Calculations on TiMnPtAl (F-43m) with HISS yield a calculated VBM–CBM gap of 1.4 eV.

Calculations on CoPd3 (I4/mmm) with DFT-LDA yield a calculated VBM–CBM gap of 0.0 eV.

With HSE06 hybrid DFT, we obtain for CuTaNbSb$_3$ (I2$_1$2$_1$2$_1$) a calculated VBM–CBM gap of 0.0 eV.

Calculations on the (110) surface of Ag9Cu (Pmmm) (4.6 Å film) with HSE06 hybrid DFT yield a calculated VBM–CBM gap of 0.0 eV.

With DFT-LDA, we obtain for CuNiCo6Al4 (I4/mmm) a calculated VBM–CBM gap of 0.0 eV.

With r²SCAN+SOC, we obtain for the (0001) Ir$_2$Rh surface (P-3m1) (13.2 Å film) a calculated VBM–CBM gap of 0.0 eV.

Calculations on the (010) surface of NaPSe3 (C2/m) (11.5 Å film) with HSE06 hybrid DFT yield a calculated VBM–CBM gap of 2.1 eV.

Calculations on the (100) CaZn$_3$Al surface (I4mm) (10.4 Å film) with HSE06 hybrid DFT yield a calculated VBM–CBM gap of 0.0 eV.

Calculations on AgCu$_3$Al$_2$ (P3m1) with HSE06 hybrid DFT yield a calculated VBM–CBM gap of 0.0 eV.

With DFT (PBEsol), we obtain for the (100) surface of MgCdZn2O4 (I-4m2) (4.4 Å film) a calculated VBM–CBM gap of 0.6 eV.

With HSE06 hybrid DFT, we obtain for In$_{12}$C$_2$PN$_3$ (P1) a calculated VBM–CBM gap of 0.0 eV.

With vdW-DF-cx, we obtain for the (11-20) CoCu$_2$Al$_3$ surface (P3m1) (6.8 Å film) a calculated VBM–CBM gap of 0.0 eV.

Calculations on the (100) surface of SrScSn (P4/nmm) (9.5 Å film) with WC yield a calculated VBM–CBM gap of 0.0 eV.

With HISS, we obtain for the (010) SrNiF$_4$ surface (Cmc2$_1$) (7.2 Å film) (remark: not the ground state) a calculated VBM–CBM gap of 7.1 eV.

With HISS, we obtain for Sn4Cd2Te5S (Cmmm) a calculated VBM–CBM gap of 0.0 eV.

With r2SCAN meta-GGA, we obtain for the (11-20) surface of AgAl6 (R-3m) (5.7 Å film) a calculated VBM–CBM gap of 0.0 eV.